| formula | space group | case | experiment | method | result |
|---|---|---|---|---|---|
| SiTa3 | Pnma | - | SiTa3 (P42/n): formation enthalpy = -37 kcal/mol (298 K) | r²SCAN | formation energy -0.39 eV/atom |
| Hf12N13 | R-3 | - | - | GGA-PBEsol | bulk modulus 266 GPa |
| AlGeTeY | P-3m1 | - | - | r²SCAN | resistivity at 300 K of a square wire 8 nm wide in r2SCAN 169.9 μΩ cm |
| AlCd11PTe15Zn4 | Cm | - | - | HSE | density 5.50 g/cm³; energy above competing phases 45 meV/atom |
| Mg12Cd4Se15 | I-43m | - | - | r²SCAN | volume 26.2 Å³/atom |
| ordered Mg0.75Cd0.25VF4 | Cmm2 | - | - | r2SCAN+U | bulk modulus 102 GPa |
| ordered Ba0.2Sr0.8Te | I4/mmm | neutral V_Te defect, Te-rich | - | r2SCAN+rVV10 | formation energy 4.52 eV |
| Pd2ScZn | Fm-3m | - | - | r²SCAN | formation energy -0.80 eV/atom |
| IrReRu2(010) surface | Cmcm | - | - | r²SCAN | surface energy 3.25 J/m2 |
| NTa3Zn | Cmcm | - | - | r²SCAN | magnetic moment 0.00 μB/atom |
| La2PdPb6 | Fm-3m | - | - | r²SCAN | volume 29.6 Å³/atom |
| IMgPSr | P3m1 | - | - | r²SCAN | shear modulus 18 GPa; Young's modulus 47 GPa |